DFT results

Cs3TiS3 (cesium titanium sulfide) (C2/m, No. 12), (010) facet
functional: DFT (r2SCAN)
surface formation energy: 0.3 J m-2